Calculated properties

The 12 O atoms (those within 4 Å of the defect) at an O vacancy (charge +2; the missing O was bonded to 1 Ga and 3 Zn; nearest metals Zn at 2.1 Å, Ga at 2.3 Å, Zn at 2.5 Å, Zn at 2.6 Å and Zn at 3.1 Å) in amorphous 1:3:6 indium-gallium-zinc oxide was studied in DFT-r2SCAN (remark: not checked against measurements; a learned potential made the glass; includes a lasting rearrangement of the glass; without the cell's charged background, about 0.2 eV higher per unit of positive charge), where its site-averaged initial-state O 1s CLBE shift relative to the same sites without the defect equals -0.02 eV.
An O atom (bonded to 2 In, 1 Ga and 1 Zn; 3.94 Å from the defect) at an O vacancy holding one H (charge +1; as H on metal; the missing O was bonded to 2 Ga and 1 Zn; nearest metals Ga at 1.8 Å, Ga at 2.0 Å, Zn at 2.7 Å, Zn at 2.9 Å and Zn at 3.2 Å) in non-crystalline InGaZnO4 formed by cooling at 3 kelvin per picosecond was studied in LAK on r²SCAN geometries (remark: such values missed their lab check; a learned potential made the glass; the sign means little, as η is near 1), where its ¹⁷O NMR quadrupolar coupling parameter C_Q equals -2.27 MHz.
The reaction MoCl5 → MoCl4* + Cl* at a full inhibitor layer of HCOOH (bound by HCOOH + OH* → CHO2* + H2O; 4.5 per nm²), less one molecule per cell, on amorphous Al2O3 with 7.2 OH per 100 Å² of surface (1.11 nm² cell) was studied in r²SCAN+rVV10 (remark: not checked against measurements; from a constrained structure, not a true saddle; one patch of a glass that a learned potential made; the slab has a lower form), where its transition-state energy relative to the separated reactants equals 0.38 eV, its activation energy from the adsorbed state equals 1.89 eV and its ETS(inhibited) − ETS(uninhibited), each at its best site equals 2.14 eV.
Within ωB97X-D3(BJ), gaseous [(NbCl5)2]⁻ (doublet, anion of: niobium pentachloride dimer) is found to have a minimum Hirshfeld spin population on any Cl atom of -0.01 and a highest Hirshfeld spin population among the chlorine atoms of 0.08.